Within r²SCAN-D4//ωB97X-D3(BJ), the gas-phase dissociative ionization e⁻ + Hnacnac → CH3NHCCHC(CH3)NCH3 + CH3⁺ + 2 e⁻ (parent molecule: N,N'-dimethyl-2,4-pentanediimine (enamine)) is found to have an E<sub>th</sub> (thermochemical, 0 K) of 14.12 eV.
Within LC-ωPBE-D3(BJ)/SMD//B3LYP-D4, the reaction SiF<sub>3</sub>-SiH<sub>3</sub> + HF<sub>2</sub>⁻ (Si-Si cleavage, aqueous, Si cluster model) (explicit solvation by 3 further H2O, 1 mol dm⁻³ etchant, by an associative mechanism) (remark: this method missed its lab check) is found to have a Gibbs free energy of the reactant complex relative to the separated reactants at 25 °C of 21.1 kJ mol⁻¹, a relative free energy ΔG of the adduct IM1 at 25 °C (separated reactants taken as zero) of -7.0 kJ mol⁻¹, a free energy of the Si–F bond-forming/H-transfer transition state TS2 at 25 °C relative to the reactants at infinite separation of 12.9 kJ mol⁻¹, a Gibbs free energy of the second intermediate (adduct) relative to the separated reactants at 25 °C of 1.8 kJ mol⁻¹, a Gibbs energy of the third transition state relative to the separated reactants (Si-Si breaks and H transfer, 25 °C) of 67.3 kJ/mol and a Gibbs free energy change from the separated reactants to the product complex at 25 °C of -140.6 kJ mol⁻¹.
Within RPBE//rev-vdW-DF2, the bimolecular surface step from Al(N(CH3)2)2* + RuCl2(CO)3* to Al(N(CH3)2)2Cl* + RuCl(CO)3* on RuAl(100) terminated by Al atoms (remark: close to its periodic image, so may depend on the cell's size; a lower path, on which other bonds change too, may exist; a lower minimum lies just before the saddle) is found to have an activation barrier with respect to the separately adsorbed reactants of 0.46 eV.
N(CH<sub>3</sub>)<sub>2</sub>(ads) on CoSi(100), mixed Co–Si termination (simulation cell of 1.17 nm² in the surface plane) was studied in rev-vdW-DF2, where its work function at a coverage of 0.9 per nm² equals 4.28 eV, its mean Bader partial charge summed over each adsorbate, at 0.9 adsorbates per square nanometer equals -0.64 e, its work function at a coverage of 1.7 per nm² equals 3.91 eV, its mean Bader partial charge summed over each adsorbate, at 1.7 adsorbates per square nanometer equals -0.66 e, its work function at a coverage of 2.6 per nm² equals 3.65 eV and its mean Bader partial charge summed over each adsorbate, at 2.6 adsorbates per square nanometer equals -0.65 e.
Within r2SCAN meta-GGA, a Ga atom (bonded to 4 O at 1.80 to 1.86 Å) in amorphous Ga<sub>2</sub>O<sub>3</sub> (melt-quench model no. 2, without defects) (remark: such values missed their lab check; a learned potential made the glass) is found to have a nuclear quadrupole coupling constant C_Q of ⁷¹Ga of 11.2 MHz and an EFG tensor asymmetry of 0.52.
The reaction Mo(CO)6 → Mo(CO)5* + CO at a full inhibitor layer of butanoic acid (bound by nPrCOOH + OH* → C4H7O2* + H2O; 4.5 per nm²) on amorphous Al2O3 with 7.2 OH per nm² (1.11 nm² cell) was studied in ωB97M-V//r²SCAN+rVV10 (remark: not checked against measurements; a surface atom is drawn up, over an unknown barrier; from a constrained structure, not a true saddle; one patch of a glass that a learned potential made; the slab has a lower form), where its apparent barrier (transition state vs. separated reactants) equals 4.41 eV and its activation barrier from the adsorbed state equals 4.95 eV.
Within PW6B95-D3(BJ)//ωB97X-D3(BJ), the gas-phase reaction MoOF4 + HOSiH2OSiH2OH → MoO(OSiH2OSiH2OH)F3 + HF (path: proton relay through the neighboring OH; second reactant: a molecular model of a pair of neighbouring silanols; surface modeled: silica) (remark: not checked against measurements; the direct proton transfer may be lower) is found to have a ΔH‡(298 K) relative to separated reactants on the singlet surface of -5.3 kJ mol⁻¹.
Within ωB97X-D3(BJ), the gas-phase insertion SiH(CH3)3 + SiH2 → CH3SiH2SiH(CH3)CH3 is found to have a ΔS<sub>r</sub>(T = 298 K, P = 1 bar) of -136.2 J/(mol K) and a zero-point energy correction to the reaction enthalpy of 15.6 kJ mol⁻¹.
a substitutional chlorine impurity (Cl_O) in an amorphous oxide of Ga and Zn in the atomic ratio 1:5 (site mean) was studied in HISS (remark: a learned potential made the glass; not checked against measurements; some of its traps are shallow in r2SCAN, and may ionise in a larger cell), where its E<sub>CBM</sub> - E(-1/+1) equals 0.06 eV.
Within transition-state theory on optB88-vdW//r²SCAN+rVV10 (no better than guessing on published processes), the initial uptake of (cyclopentadienyl)trimethoxohafnium after the inhibitor acetic acid (100 Pa; a layer with a one-molecule gap in each cell wherever it stays) on W(110) (clean) vs. a-SiO<sub>2</sub> (4.1 OH nm⁻²) (precursor pressure at the surface 10 Pa) (remark: r2SCAN+rVV10 missed its lab check on sticking probabilities; first steps on ideal surfaces, not a film's selectivity; one patch of a glass that a learned potential made; the slab has a lower form; this approach missed its lab check on selectivity; uptake on SiO2 may be too low; uptake on W(110) may be too low) is found to have an orders of magnitude by which uptake on W(110) is faster than on SiO<sub>2</sub> at 150 °C of -25.6.
Within TASK on r²SCAN geometries, 3C-SiC (F-43m) at a substitutional Sb doping level of 4.5×10²⁰/cm³ (0.926% of Si sites) (periodic neutral impurities, r2SCAN lattice of the undoped host, spin-orbit coupling neglected) (remark: the same calculation in HSE06 missed its lab check) is found to have a m*<sub>opt</sub> (undoped host, rigid bands, same electron concentration) of 0.308 m₀ and an unscreened free-carrier plasma energy from rigid filling of the undoped host's conduction bands to the same electron concentration of 1.42 eV.
Mo–ring bond cleavage in adsorbed Mo(cyclo[CCHCHCHCHCH]) on Mo(321), giving Mo* and cyclo[CCHCHCHCHCH]* was studied in r²SCAN+rVV10//rev-vdW-DF2 (remark: the same calculation in rev-vdW-DF2 missed its lab check; the barrier may be far too high, as the path may not begin at the reactant's lowest pose), where its E<sub>a</sub> from the adsorbed reactant equals 1.46 eV.
F adlayer on the Si-terminated t-WSi<sub>2</sub>(112) surface (simulation cell of 1.24 nm² in the surface plane) was studied in r²SCAN+rVV10//rev-vdW-DF2 (remark: not checked against measurements; the surface itself rearranges), where its average formation energy per adsorbate at a coverage of 7.2 nm⁻², relative to gas-phase F<sub>2</sub> equals -4.36 eV, its average formation energy per adsorbate at a coverage of 9.6 nm⁻², relative to gas-phase F<sub>2</sub> equals -4.25 eV, its average formation energy per adsorbate at a coverage of 12.1 nm⁻², relative to gas-phase F<sub>2</sub> equals -4.16 eV, its average formation energy per adsorbate at a coverage of 14.5 nm⁻², relative to gas-phase F<sub>2</sub> equals -4.09 eV and its average formation energy per adsorbate at a coverage of 16.9 nm⁻², relative to gas-phase F<sub>2</sub> equals -4.07 eV.
Within CCSD(T)//ωB97X-D3(BJ), the gas-phase ion-pair formation e⁻ + SiMe3F → SiMe2F⁺ + CH3⁻ + e⁻ (remark: not checked against measurements) is found to have an E<sub>th</sub> (thermochemical, 0 K) of 10.77 eV.
The reaction HF(g) → HF(surface, split or whole) on HF-covered AlN(10-10) (6.5 HF/nm², initially bare) (lateral cell area of 0.93 nm²) was studied in RPBE//r²SCAN+rVV10 (remark: not checked against measurements), where its mean reaction energy between zero coverage and this coverage equals -3.09 eV and its average ΔE of reaction over the coverage range from 4.3 per nm² to the present coverage equals -2.81 eV.
An N vacancy (charge +1; 5.5 Å into the amorphous Si3N4 from the interface at the Ga face (0001) of GaN; nearest its centre are Si at 1.3 Å, Si at 1.8 Å and N at 2.5 Å) in a stack of Si<sub>3</sub>N<sub>4</sub>/GaN (polar faces) was studied in PBEsol on HSE06 geometries (remark: atoms' shifts narrowly missed their lab check; one small model of the interface), where its N 1s ΔBE due to the defect (initial state, single atom, r = 2.7 Å from the defect centre) equals 0.32 eV, its initial-state ΔBE(N 1s) due to the defect (single atom, lower ΔBE of 2 site types 2.8 Å from defect center) equals 0.15 eV, its average initial-state N 1s BE shift due to the defect for the 2 atoms in the higher-valued of 2 groups 2.8 Å from its center equals 0.51 eV, its Si 2p ΔBE due to the defect (initial state, single atom, r = 2.9 Å from the defect centre) equals 0.70 eV, its mean initial-state N 1s core-level shift (CLS) in binding energy due to the defect for 2 atoms at 3.0 Å from its centre equals 0.24 eV and its N 1s ΔBE due to the defect (initial state, single atom, r = 3.2 Å from the defect centre) equals 0.42 eV.
the gas-phase dissociation CuCl(PMe3) → CuCl + PMe3 was studied in r²SCAN-D4//ωB97X-D3(BJ) (remark: not checked against measurements), where its D_0 equals 2.62 eV.
the reaction Al(CH3CH(CH2)CH3)2(CH2CHCH2)* → Al(CH3CH(CH2)CH3)2* + CH2CHCH2* on Al/Rh-terminated RhAl(110) was studied in optB88-vdW//rev-vdW-DF2 (remark: this method puts whole depositions too far uphill; a bond is so stretched that an adsorbate may be little more than its pieces), where its reaction energy with each species adsorbed separately equals -0.49 eV.
Within r2SCAN meta-GGA, B on Ge's site next to interstitial O in diamond-cubic Ge (Fd-3m) (at the measured lattice, charge -1) is found to have a Bader atomic charge at a single Ge site (distance to defect centre: 2.3 Å) of 0.12 e, a Bader atomic charge at a single Ge site (distance to defect centre: 2.4 Å) of 0.56 e, a Ge Bader charge (mean of 2 atoms, 2.5 Å from defect centre) of 0.07 e, a Ge Bader charge (mean of 4 atoms, 3.7 Å from defect centre) of -0.01 e, a Bader atomic charge at a single Ge site (distance to defect centre: 3.9 Å) of -0.03 e and a Ge Bader charge (mean of 2 atoms, 4.2 Å from defect centre) of 0.01 e.
Within optB88-vdW//r²SCAN+rVV10, the reaction [C5H7O2]* + HfCl4 → Cl* + [C5H7O2]HfCl3* at a full inhibitor layer of acetylacetone (enol) (bound by Hacac + OH* → C5H7O2* + H2O; 3.1 per nm²) on amorphous Ta2O5 with 4.7 OH per nm² (1.27 nm² cell) (remark: not checked against measurements; from a constrained structure, not a true saddle; one patch of a glass that a learned potential made; the slab has a lower form; the top may be a constrained point on the way into the layer) is found to have an apparent barrier (transition state vs. separated reactants) of -0.56 eV.
Within r2SCAN meta-GGA, a Zn atom (bonded to 3 O; to 4 O without the defect; 2.29 Å from the defect) at an O vacancy (charge 0; the missing O was bonded to 1 In and 3 Zn; nearest metals Zn at 1.8 Å, In at 1.9 Å, Zn at 2.3 Å and Zn at 2.7 Å) in low-density non-crystalline InGaZnO<sub>4</sub> (mass density 5.24 g/cm³) (remark: such values missed their lab check; a learned potential made the glass) is found to have an electric quadrupole interaction constant C_Q(⁶⁷Zn) of 49.5 MHz and an EFG tensor asymmetry of 0.18.
A free-standing 1.42 nm thick (111) film of silver (Ag) (Fm-3m) (6-layer slab) was studied in r2SCAN meta-GGA (remark: not checked against measurements), where its per-atom excess energy E<sub>exc</sub> vs. bulk (0 K) equals 0.139 eV atom⁻¹ and its excess energy normalized by the nominal surface area at 0 K equals 0.91 J/m2.
Within rev-vdW-DF2//r²SCAN+rVV10, the reaction HfH* + 3 F* → Hf vacancy + HfHF3(g) at a top Hf atom (originally bonded to 6 F) on amorphous HfF4 (1.39 nm² cell) (remark: not checked against measurements; one site of one small amorphous model) is found to have an E<sub>des</sub> of the etch product of 2.04 eV.
Within DFT (PBEsol), vacancy-compensated Er-doped Pca2₁ ZrO<sub>2</sub>, Er on 6.25% of cation sites and vacancies on 1.56% of O sites ((111) film, ε<sub>xx</sub> = ε<sub>yy</sub> = -2%, single SQS cell (Zr<sub>30</sub>Er<sub>2</sub>O<sub>63</sub>)) (remark: not checked against measurements) is found to have a mean static relative permittivity at constant strain of 25.5, a static dielectric constant normal to the film at fixed strain of 26.1, a one third of the trace of the optical dielectric tensor of 5.43, a static dielectric constant for E ∥ a (long axis), clamped cell of 21.3, an ε<sub>22</sub>(0), electronic plus ionic, at fixed strain of 26.5 and a static relative permittivity ε<sub>r</sub> along the polar c-axis at constant strain of 28.8.
Within r²SCAN+rVV10, Ag adatom on free-standing monolayer 2H-MoS<sub>2</sub> (remark: such values missed their lab check) is found to have an E(0/+1) - E<sub>VBM</sub> of 1.03 eV, an E<sub>CBM</sub> - E(0/+1) of 0.74 eV, a vacuum-aligned ε(+1/0) of -5.13 eV, an E(-1/0) - E<sub>VBM</sub> of 2.15 eV, an E<sub>CBM</sub> - E(-1/0) of -0.39 eV and a vacuum-aligned ε(0/-1) of -4.01 eV.
the reaction CH3CH2OH* + F* → CH3CH2O* + HF* on Ir(111) was studied in rev-vdW-DF2, where its O–H distance in the transition state, breaking bond equals 2.37 Å, its H–F distance in the transition state, forming bond equals 0.94 Å, its imaginary frequency of the transition state (magnitude, rigid slab) equals 180 cm^-1, its transition-state net Bader charge of the adsorbate equals -0.39 e and its zero-point vibrational energy correction to the forward reaction barrier equals -0.09 eV.
Within r2SCAN meta-GGA, a Ge dangling bond (backed by two Si and one Ge) with added H near the interface of SiO2 on relaxed Si0.75Ge0.25(001) (0.9 Å into the Si0.75Ge0.25 from interface 1) (remark: one site in one model; shallow levels aren't counted; a lower structure may be missing) is found to have an equilibrium defect charge state across the full band gap of Si<sub>0.75</sub>Ge<sub>0.25</sub> of 0.00 e.
Within r2SCAN meta-GGA, an In atom (bonded to 5 O; 3.23 Å from the defect) at interstitial H (charge -1; as H on metal; nearest metals Ga at 1.7 Å, In at 1.8 Å, Zn at 2.7 Å, In at 3.2 Å and In at 3.3 Å) in a-InGaZnO (In:Ga:Zn = 3:1:1) (remark: not checked against measurements; a learned potential made the glass; usually not the lowest form at this charge; without the cell's charged background, about 0.2 eV higher per unit of positive charge; with the core hole its sign may differ) is found to have an In 1s XPS binding energy shift (initial-state approximation) referenced to the mean of all In sites in the defect-free film of 0.33 eV and an In 1s binding energy shift without final-state effects, relative to the same atom in the absence of the defect of -0.05 eV.
Within r²SCAN-D4/SMD//B3LYP-D4, the scission by aqueous HF<sub>2</sub>⁻ of the Ta–N bond in a TaO(OH)<sub>2</sub>-NHTaO(OH)<sub>2</sub> cluster modeling the oxidized surface of tantalum nitride (with 3 extra explicit water molecules and 1 M etchant, route where the new group first attaches to the metal) (remark: this method missed its lab check; the change with temperature is unreliable; the metal has fewer neighbors than in many solids, so may react far more easily than its film; the metal may hold too few waters; ωB97M-V's barriers on metals are below measured ones; forms with a further bridge, which can be much lower, were left out) is found to have a log10 of the Eyring rate constant per bond (s⁻¹) at 80 °C and 1 M etchant of 6.2.
Within HSE06 hybrid DFT, the Pt<sub>Ga</sub> defect in wurtzite gallium nitride (P6<sub>3</sub>mc) (energetically preferred configuration in each charge state) (remark: not checked against measurements) is found to have a CTL (0/-1) referenced to the valence band edge, cell volume changed hydrostatically by -1.5% of 2.410 eV, a CTL (0/-1) referenced to the valence band edge, cell volume changed hydrostatically by +1.5% of 2.390 eV, a (0/-1) charge transition level above the VBM at -2% biaxial strain in the (001) plane of 2.202 eV, a (0/-1) charge transition level above the VBM at +2% biaxial strain in the (001) plane of 2.410 eV, a Fermi level above E<sub>V</sub> at which the stable charge state changes between 0 and -1, for the lowest-energy defect orientation at -1% strain under uniaxial stress along [100] of 2.332 eV and a Fermi level above E<sub>V</sub> at which the stable charge state changes between 0 and -1, for the lowest-energy defect orientation at +1% strain under uniaxial stress along [100] of 2.392 eV.
Within r²SCAN-D4/SMD//B3LYP-D4 with 12 explicit outer waters, the aqueous protolysis reaction [Cr(C<sub>3</sub>H<sub>4</sub>N<sub>2</sub>)(H<sub>2</sub>O)<sub>5</sub>]³⁺ ⇄ [Cr(C<sub>3</sub>H<sub>4</sub>N<sub>2</sub>)(OH)(H<sub>2</sub>O)<sub>4</sub>]²⁺ + H⁺ (ligand, in any protonation state: pyrazole) (remark: the same calculation in ωB97M-V/SMD missed its lab check; the method's mean absolute error on like measurements is 2.6 log units) is found to have a pKa value at 25 °C of 0.2.
Within rev-vdW-DF2, CH<sub>3</sub>CHC on Ni-terminated delta-Ni<sub>2</sub>Si(100) (axes b < a < c) (remark: this method missed its lab check) is found to have a formation energy w.r.t. CH<sub>4</sub>(g) + H<sub>2</sub>(g) of 2.77 eV.